First-principles data

uncovered Al(111) surface, etch step Cl2(g) → 2 Cl (each on 1 Al) (Cl2 breaking its Cl-Cl bond), periodic surface cell, 1.10 nm² in area by r²SCAN+rVV10 (remark: not checked against measurements) => reaction energy (from the separated reactants to the product) -4.59 eV